Relaxed structures from a DFT study of these cases:
- bulk polar (Pca21) Hf0.5Zr0.5O2; ordered alloy, stress-free
- bulk bcc W; stress-free
- a shorted capacitor of polar (Pca21) Hf0.5Zr0.5O2 (001) between W(110) electrodes; 8 cation planes thick, ordered alloy, bcc W strained to fit the film, abrupt single-domain model

They can include metastable forms, forms that only their symmetry keeps from distorting, and reference structures, such as a clean host or a free molecule. Many lattices were held, and may come from another functional. Learned potentials proposed many of the starting structures, and made any amorphous part.

A periodic stack of film and electrode (24 Hf, 97 O, 55 W and 24 Zr atoms), relaxed in r2SCAN+rVV10 with its third lattice vector free:
200
Lattice="5.2453 0 0 0.0046 15.1053 0 -0.3555 3.5741 31.8232" pbc="T T T"
Zr 2.505 7.523 0.021
Hf 5.091 10.006 0.078
O 3.358 0.916 0.635
O 0.73 6.604 0.578
O 3.367 10.972 0.625
O 0.736 1.546 0.733
O 3.414 5.949 0.753
O 0.796 11.614 0.786
O 1.384 8.97 1.11
O 4.001 13.584 1.127
O 3.987 3.508 1.176
O 1.341 4.023 1.174
O 4.018 8.591 1.191
O 1.363 14.083 1.151
Hf 0.151 2.592 2.494
Zr 2.776 4.907 2.528
Hf 0.143 7.592 2.469
Zr 2.751 9.997 2.483
Hf 0.154 12.69 2.49
Zr 2.768 15.042 2.469
O 1.914 6.655 3.111
O 4.532 10.963 3.136
O 4.547 0.886 3.151
O 1.925 1.646 3.152
O 4.549 5.915 3.19
O 1.908 11.699 3.176
O 3.857 3.547 3.742
O 1.205 3.976 3.737
O 3.828 8.6 3.704
O 1.178 8.996 3.679
O 3.84 13.64 3.696
O 1.204 14.059 3.711
Zr 2.423 2.584 5.046
Hf 5.053 4.917 5.036
Zr 2.432 7.614 5.005
Hf 5.049 9.962 4.991
Zr 2.433 12.669 5.02
Hf 5.051 15.005 5.007
O 3.267 0.842 5.627
O 3.273 5.884 5.643
O 3.288 10.924 5.639
O 0.634 1.628 5.654
O 0.652 6.649 5.661
O 0.649 11.68 5.657
O 3.997 8.583 6.243
O 1.351 9.007 6.233
O 3.994 13.618 6.237
O 1.346 14.047 6.246
O 3.985 3.549 6.276
O 1.339 3.98 6.27
Hf 0.148 7.631 7.524
Zr 2.772 9.969 7.527
Hf 0.141 12.674 7.516
Zr 2.77 15.021 7.544
Hf 0.147 2.601 7.552
Zr 2.769 4.932 7.563
O 1.943 1.675 8.109
O 1.917 11.704 8.14
O 4.579 15.952 8.125
O 4.558 5.908 8.175
O 1.922 6.686 8.158
O 4.546 10.946 8.187
O 3.857 3.549 8.804
O 1.217 3.989 8.793
O 3.851 8.585 8.78
O 1.205 9.013 8.783
O 3.856 13.609 8.755
O 1.202 14.041 8.766
Hf 5.042 9.955 10.047
Zr 2.429 12.657 10.029
Hf 5.042 15.001 10.038
Zr 2.409 2.585 10.091
Hf 5.05 4.914 10.067
Zr 2.417 7.634 10.063
O 3.202 15.866 10.503
O 0.584 1.668 10.582
O 3.259 5.881 10.64
O 0.641 6.667 10.718
O 3.268 10.908 10.676
O 0.649 11.673 10.697
O 3.979 3.551 11.334
O 1.306 3.991 11.299
O 3.982 8.588 11.324
O 1.339 9.029 11.333
O 3.965 13.572 11.276
O 1.329 14.03 11.272
Zr 2.747 4.969 12.539
Hf 0.159 12.673 12.536
Zr 2.77 15.025 12.484
Hf 0.153 2.564 12.603
Hf 0.162 7.679 12.586
Zr 2.78 10.009 12.584
O 4.646 15.789 12.839
O 2.073 1.774 12.858
O 4.548 5.951 13.168
O 1.948 6.76 13.197
O 4.585 10.938 13.207
O 1.952 11.758 13.187
O 3.823 3.613 13.845
O 1.23 4.087 13.765
O 3.907 13.594 13.83
O 1.261 14.077 13.796
O 3.879 8.628 13.88
O 1.231 9.086 13.911
O 0.408 1.849 14.81
Hf 5.045 15.053 14.9
Zr 2.305 2.634 15.014
Hf 5.01 4.96 14.996
Zr 2.417 7.703 15.112
Hf 5.038 10.026 15.115
Zr 2.418 12.764 15.091
O 3.201 15.871 15.274
O 3.255 11.001 15.631
O 3.299 5.97 15.667
O 0.619 6.747 15.658
O 0.636 11.786 15.662
O 1.236 4.117 16.245
O 3.922 3.663 16.437
O 3.921 8.72 16.434
O 3.914 13.724 16.441
O 1.221 14.208 16.377
O 1.28 9.011 16.572
O 1.779 1.912 16.957
Zr 2.75 15.318 17.317
Zr 2.676 4.993 17.547
Hf -0.003 7.531 17.513
Hf 0.125 2.893 17.632
Zr 2.734 10.171 17.571
Hf 0.132 12.759 17.552
O 4.501 16.242 17.934
O 4.729 10.876 17.965
O 2.048 12.056 17.963
O 0.754 5.695 18.073
O 3.35 6.836 18.092
O 2.223 16.246 19.135
W 4.895 10.77 20.003
W 2.138 12.24 20.035
W 0.764 5.339 20.068
W 3.239 6.785 20.109
W 4.137 16.376 20.102
W 3.719 4.025 20.22
W 1.383 2.64 20.259
W 2.607 9.481 20.348
W 4.503 13.568 20.281
W 0.29 8.149 20.357
W 1.571 14.82 20.356
W -0.181 3.303 22.376
W 2.198 4.699 22.378
W 4.577 6.043 22.393
W 1.7 7.377 22.409
W 4.073 8.801 22.419
W 1.202 10.204 22.416
W 3.577 11.534 22.401
W 0.698 12.841 22.404
W 3.097 14.27 22.396
W 0.243 15.666 22.398
W 2.671 17.027 22.425
W 3.608 3.977 24.591
W 0.739 5.339 24.585
W 3.133 6.724 24.592
W 0.263 8.109 24.599
W 2.624 9.473 24.619
W -0.237 10.84 24.628
W 2.167 12.223 24.609
W 4.555 13.593 24.614
W 1.681 14.956 24.623
W 4.076 16.339 24.626
W 1.226 17.711 24.603
W -0.238 3.292 26.847
W 2.148 4.649 26.792
W 4.561 6.034 26.775
W 1.684 7.394 26.788
W 4.053 8.786 26.83
W 1.203 10.171 26.837
W 0.723 12.876 26.82
W 3.108 14.261 26.824
W 0.265 15.681 26.849
W 2.635 17.025 26.841
W 3.586 11.501 26.85
W 3.547 4.055 28.935
W 3.067 6.619 28.882
W 0.302 8.14 28.883
W 4.611 13.606 28.945
W 1.772 14.907 28.887
W 1.186 17.82 29.048
W 0.638 5.338 29.052
W 2.637 9.382 29.069
W -0.316 10.694 29.081
W 2.127 12.079 29.057
W 4.059 16.242 29.098
O 1.01 13.545 30.309
O 3.867 12.281 30.401
O 3.003 17.762 30.401
O 0.314 6.915 30.559
O 2.918 7.794 30.582
O 0.228 16.94 30.645
Zr 2.032 6.168 31.784
Hf 4.666 8.464 31.767
Zr 2.062 16.222 31.767
Hf 4.699 18.602 31.798
